According to Stillinger-Weber (force field), Cd4Zn2Se2TeS3 (space group P1) has a transverse speed of sound in a polycrystal of 2.543 km/s and an elastic Debye temperature of 286.4 K.
According to DFT (PBEsol), NiCr2 (space group Fmmm) has a transverse speed of sound in a polycrystal of 3.367 km/s and an elastic Debye temperature of 508.7 K.
At the DFT-LDA level, Cd3MgSeTe2S (space group Pm) shows a transverse speed of sound in a polycrystal of 1.710 km/s and an elastic Debye temperature of 187.3 K.
According to hybrid DFT (HSE06), RuFeCaGe2 (space group I-4m2) has a transverse speed of sound in a polycrystal of 3.087 km/s and an elastic Debye temperature of 393.3 K.
According to PET-MAD-S 1.6 (machine-learned potential), Mg4Sc4ZnCu (space group Cmmm) has a transverse speed of sound in a polycrystal of 3.010 km/s and an elastic Debye temperature of 361.1 K.
At the DFT (PBEsol) level, AgIn3Ga2S4Se4 (space group P-4) shows a transverse speed of sound in a polycrystal of 1.836 km/s and an elastic Debye temperature of 209.2 K.
According to DFT (PBEsol), ZnNaCsO2 (space group C2/c) has a transverse speed of sound in a polycrystal of 1.977 km/s and an elastic Debye temperature of 260.3 K.
According to hybrid DFT (HSE06), GaRuMg (space group Pmmm) has a transverse speed of sound in a polycrystal of 3.056 km/s and an elastic Debye temperature of 387.4 K.
At the DFT (PBEsol) level, ScSO (space group Cmce) shows a transverse speed of sound in a polycrystal of 3.825 km/s and an elastic Debye temperature of 532.2 K.
At the HSE03 level, SrH2PbO2BrCl (space group Cm) shows a transverse speed of sound in a polycrystal of 1.512 km/s and an elastic Debye temperature of 187.7 K.
According to DFT (r2SCAN), AlGa2In2P5 (space group I-4m2) has a transverse speed of sound in a polycrystal of 3.329 km/s and an elastic Debye temperature of 391.2 K.
According to DFT (PBEsol), La5TiAl2C2 (space group I4/mmm) has a transverse speed of sound in a polycrystal of 2.699 km/s and an elastic Debye temperature of 307.2 K.